Computed values

At the r2SCAN+rVV10 level, PSe5Y5 (C2/m) shows an unscreened free-carrier plasma energy ħω_p of 3.71 eV, a lowest of the three principal unscreened plasma energies of 3.20 eV, a lowest plasmon energy of 1.60 eV, a transparency window width above the plasmon energy of 0.75 eV, an absorptance averaged over the solar spectrum in the opaque limit of 65 % and a T_lum (film thickness 10 nm) of 84 %.